Calculated properties

| Compound | Symmetry | System | Method | Remark | Substitutional energy [eV] |
|---|---|---|---|---|---|
| Sn3Si4Ge7 | #44 | point defect Pb_Si (site 4 of 4), 1 in every 8 substituted | GAM | doubtful: it includes the strain energy of another functional's geometry | 0.78 |
| NpTe (neptunium monotelluride) | #225 | point defect Br_Te, 1 in every 16 substituted | DFT-PBEsol | - | 0.24 |
| In3Al3P5As | #1 | point defect Cd_In (site 2 of 3), 1 in every 6 substituted | DFT-PBEsol | - | 1.02 |
| Yb2InGe2 | #127 | point defect Cd_In, 1 in every 6 substituted | DFT-r2SCAN | - | 0.17 |
| CdHg2SSe2 | #8 | point defect Te_S, 1 in every 6 substituted | DFT-HSE06 | - | 0.33 |
| pilsenite (Bi4Te3) | - | point defect Mg_Bi (3-fold site), 1 in every 16 substituted | DFT-r2SCAN | - | 0.63 |
| tetragonal strontium titanium oxide | - | point defect Au_Ti, 1 in every 8 substituted | DFT-PBEsol | - | 10.74 |
| CrB-type tungsten monoboride | - | point defect Mo_W, 1 in every 14 substituted | MACE-MPA-0 (machine-learned potential) | - | -0.32 |
| Ag3CuAl3 | #107 | point defect Co_Ag (next to 4 Ag, 5 Al and 4 Cu), 1 in every 15 substituted | r2SCAN+rVV10 | - | -0.16 |
| BaCoSO | #11 | point defect La_Ba, 1 in every 8 substituted | DFT-HSE06 | - | -0.20 |
| Ga4Al4PAs7 | #146 | point defect In_Al (site 2 of 2), 1 in every 8 substituted | DFT-r2SCAN | - | 0.46 |
| Cd3ZnS3Se | #38 | point defect Hg_Cd (next to 2 S and 2 Se), 1 in every 12 substituted | DFT-r2SCAN | - | 1.14 |
| 2H-tungsten disulphide | #194 | point defect Ba_W, 1 in every 8 substituted | r2SCAN+D3(BJ) | - | 6.64 |
| YIrAl4Si2 | #123 | point defect Zn_Al, 1 in every 16 substituted | DFT-HSE06 | doubtful: it includes the strain energy of another functional's geometry | 0.39 |
| φ-AgIn2 | I4/mcm | Au substituting for Ag, 1 in 8 | MACE-MPA-0 (machine-learned potential) | - | -0.42 |
| M'-gadolinium orthotantalate | - | point defect Bi_Ta, 1 in every 4 substituted | SevenNet-l3i5+D3(BJ) (machine-learned potential) | - | 7.51 |